First-principles data

WVO4 (space group P-421m), (100) slab, 9.4 Å thick layer; MACE-MPA-0 (machine-learned potential); specific surface energy: 1.2 J/m2
SrMg2PtGa (space group I4mm), (100) slab, 6.6 Å thick layer; SevenNet-0 (machine-learned potential); specific surface energy: 0.7 J/m2
Ca2CdBi2 (space group Cmc21), (100) slab, 9.5 Å thick layer; DFT (PBEsol); specific surface energy: 0.8 J/m2
NbPd2Al3 (space group P4/mmm), (101) slab, 14.1 Å thick layer; r2SCAN meta-GGA; specific surface energy: 1.9 J/m2
YIr2GaSi (space group P4/nmm), (100) slab, 6.1 Å thick layer; DFT (PBEsol); specific surface energy: 1.8 J/m2
HfPdNiAl (space group P-6m2), (11-20) slab, 6.2 Å thick layer; HISS (remark: doubtful: it includes the strain energy of another functional's geometry); specific surface energy: 2.1 J/m2
BiVO4 (space group Pbcn), (010) surface, 11.9 Å film; r2SCAN meta-GGA; specific surface energy: 0.3 J/m2
NiSn3 (space group P63/m), (0001) surface, 7.9 Å film; DFT (PBEsol); specific surface energy: 0.7 J/m2